First-principles data

## bare Mo(110), C atom (in C4O4W; bonded to O and W) of the adsorbed product of the step W(CO)5* → W(CO)4* + CO* (earlier: W(CO)6 dissociates at its bond to CO), coverage 0.89 per nm²
r²SCAN ΔSCF on r²SCAN+rVV10 geometries results
remark: its lab check passed, but had no case like this; the product may have lower forms
core-level C 1s binding energy (from the Fermi level, calibrated to one measured line): 285.57 eV

## β-Si3N4(0001) with OH at 6.0 × 10¹⁴ cm⁻² and NH at 6.0 × 10¹⁴ cm⁻², ordered monolayer of the silanetriol C11H26O3Si (O-H* + R-Si(OH)3 → O-Si(OH)2R* + H2O, R = undecyl), 2 molecules/nm², 1 per cell
BEEF-vdW on rev-vdW-DF2 geometries results
remark: not checked against measurements; the silanes aren't cross-linked
reaction energy per molecule (from the uncoated surface and the gas, negative if favourable): -1.33 eV

## fluorinated (-111) facet of m-HfO2 (θ_F = 18.3 nm⁻²), Al atom (in CH3Al; bonded to C, and to 3 F of the surface) of reacted AlMe3 (split into CH3Al (on F) and C2H6 (with no bond to the surface)), adsorbed at an areal density of 0.76/nm²
r²SCAN on r²SCAN+rVV10 geometries results
remark: the surface is metastable, as it has a lower form; other products may be lower
Bader charge of Al (ground state): 2.43 e
Bader charge of Al (with the core hole, counting its charge): 2.78 e
adsorbate's gain of Bader electrons with the core hole (which overstates the charge transfer): 0.27

## otherwise clean Si(001)-(2×1) with one Sn substituent in the nearest equivalent top site unbonded to the site, reaction Cl* + H* → HCl(g) (recombinative desorption) at neighbouring atoms of two dimers in one row (Si-Cl and Si-H), surface cell area 2.36 nm²
r²SCAN+rVV10 results
remark: this method missed its lab check on barriers; a state with two lone dangling bonds may have a lower, spin-polarized form; the saddle may be that of another motion
activation barrier: 2.45 eV
reverse barrier (from the adsorbed products): 0.08 eV
overall barrier (largest rise from any state to a later one, desorption included): 2.76 eV

## low-density a-InGaZnO4 (ρ = 5.53 g/cm³), O atom (bonded to 2 In, 1 Ga and 1 Zn at 1.90 to 2.33 Å), defect-free quenched configuration #2
HSE06 on r²SCAN geometries results
remark: such values missed their lab check; a learned potential made the glass
quadrupole coupling C_Q of ¹⁷O: 2.93 MHz

## hydrogenated amorphous SiCN with 39 atomic percent hydrogen (simulated as Si36N22C28H54), reaction Si-CH3 + HF → Si-F + CH4 of one molecule with one Si-CH3 bond, molecule-free starting structure, one bond selected as typical: 1.87 Å long, 2 N and 2 C on the Si to be attacked, 3 H and 1 Si on the outgoing C, whose other bonds lie at 107°, 111° and 115° to it
r²SCAN+rVV10 results
remark: the glass is a bond-switching model
Bader charge of the attacked Si: 2.91 e
Bader charge of the leaving C: -0.72 e

## reaction CCH2CH2C* + O* → CCH2CHC* + OH* on the Ir(211) surface
optB88-vdW//rev-vdW-DF2 results
remark: the same calculation in rev-vdW-DF2 missed its lab check
activation barrier from the separately adsorbed reactants: 1.37 eV

## gaseous GaHCl, name: chlorohydridogallium
binary-encounter-Bethe (BEB) theory on Hartree-Fock orbitals with an ωB97M-V threshold results
remark: not checked against measurements
electron-impact ionization rate coefficient (Maxwellian electrons, kT = 2 eV): 2.6e-16 m³/s
electron-impact ionization rate coefficient (Maxwellian electrons, kT = 3 eV): 1.9e-15 m³/s
electron-impact ionization rate coefficient (Maxwellian electrons, kT = 5 eV): 1.1e-14 m³/s
electron-impact ionization rate coefficient (Maxwellian electrons, kT = 10 eV): 5.3e-14 m³/s